First-principles data

BEEF-vdW gives RuB2 (Pmmn) an average DOS within approximately ±0.4 eV of the Fermi level of 0.254 states/eV per atom. DFT-HSE06 predicts that the (010) facet of Pb5SSe2Te2 (#12) (slab thickness = 4.4 Å) has an electron affinity (EA) of 3.11 eV. HSE06+D3(BJ) predicts that ZrTe3 (#11) (remark: doubtful: it includes the strain energy of another functional's geometry) has a formation energy per atom of -0.85 eV atom⁻¹. DFT-PBEsol gives Y2Co2IrRh (#12) (remark: not the ground state) a ΔH_mix relative to Y2Ir3Rh (R-3m) and Y2Co3Rh (R-3m) of -30.96 meV/atom, a Hill-averaged Poisson ratio of 0.334, a speed of sound (longitudinal, polycrystalline) of 4.740 km/s, a v_t (polycrystal) of 2.368 km/s and an elastic-constant Debye temperature T_D of 314.3 K. HISS predicts that a neutral Sr-on-Gd antisite in Sr2GdRuO6 (P21/c) (40-atom cell) (remark: not the ground state) has a theoretical widest DOS gap near the Fermi level E_F of 0.948 eV, a theoretical gap between the highest occupied and lowest unoccupied levels of 0.850 eV, a total spin moment m_s of the cell of 32 μ_B and a maximum site-projected spin moment of 6.912 μ_B. BEEF-vdW predicts that the (11-20) facet of MgLuAlO4 (#160) (slab thickness = 8.4 Å) has a VBM depth below vacuum of 5.70 eV. DFT-PBEsol predicts that Sc2AsSb (#194) (remark: doubtful) has an average DOS within approximately ±0.4 eV of the Fermi level of 0.293 states/eV per atom. DFT-PBEsol gives Co(Pd) in Ti6PdSb (#200) (1/4 substitution) (remark: doubtful: the average over energy may be far from the value at the Fermi level itself, and can even change the other way) an average DOS within approximately ±0.4 eV of the Fermi level of 1.168 states/eV per atom. DFT-HSE06 predicts that the (11-20) surface of SnGe3 (R-3) (15.5 Å film) (remark: doubtful: it includes the strain energy of another functional's geometry) has a surface energy σ of 0.72 J m-2. DFT-HSE06 predicts that the (100) surface of LaFeSi3 (I4mm) (4.1 Å film) has a work function Φ of 3.65 eV. r²SCAN+D3(BJ) gives an ultrathin sheet of ThNAt (#129) (thickness of 2 layers) an electron affinity (EA) of 2.82 eV. vdW-DF gives a neutral Os vacancy in BaOs4Sb12 (Im-3) (34-atom cell, from the pure elements) (remark: doubtful: it includes the strain energy of another functional's geometry) a formation energy E_f of 0.36 eV. HSE06+D3(BJ) predicts that As substituting for S (site 3 of 7) in TaW3S7Te (P3m1) (1 in 28) has an average DOS within approximately ±0.4 eV of the Fermi level of 0.220 states/eV per atom. PET-OMat-S (machine-learned potential) predicts that LaPdCuSn2 (P21/m) has a bulk modulus B of 82 GPa. DFT-r2SCAN predicts that Ga(In) in Ag3In (#139) (x_Ga = 12.5%) has a mean distance between the dopant and its 12 nearest neighbours of 2.912 Å and a relative change in volume per atom of -0.809 %. DFT-r2SCAN predicts that a (11-20) film of BaAg2Al (about 11 Å thick (on the ordered crystal's own axes)) has an average DOS within approximately ±0.2 eV of the Fermi level of 0.733 states/eV per atom. DFT-PBEsol predicts that GaAl3N2P2 (#156) (remark: without LO-TO splitting) has a highest-frequency Γ mode without LO–TO splitting of 684 cm-1. r²SCAN+D3(BJ) gives SiGe3S8 (I-42m) an average electron effective mass of 0.34 m_0. optB86b-vdW predicts that Hf(Ti) (site 5 of 5) in Ti5Pt5Ge3Si2 (#160) (x_Hf = 6.67%) has a theoretical widest DOS gap near the Fermi level E_F of 0.925 eV and a theoretical gap between the highest occupied and lowest unoccupied levels of 0.925 eV. DFT (LDA) predicts that a neutral Al vacancy (13-fold site) in Ti6Ru7Al16 (Fm-3m) (29-atom cell, from the pure elements) (remark: doubtful: it includes the strain energy of another functional's geometry) has a formation energy E_f of 2.64 eV. DFT-r2SCAN predicts that Ag5Cu2 (I4/mmm) has a cell volume per atom of 15.6 A^3/atom. MACE-MPA-0 (machine-learned potential) gives S(N) (site 4 of 7) in Sc4Al3N7 (#8) (1/21 substitution) a ΔE_sub of 1.72 eV. DFT-PBEsol predicts that the (001) facet of CrRh2 (#141) (slab thickness = 22.6 Å) has a surface energy σ of 2.97 J m-2. DFT-HSE06 gives the (010) facet of Cu2In2Sb (#12) (slab thickness = 11.5 Å) an average DOS within approximately ±0.2 eV of the Fermi level of 0.283 states/eV per atom.